We ran r2SCAN+rVV10 on Mg2Ge3O8 [C2/m] and found that its bulk elastic modulus is 165 GPa.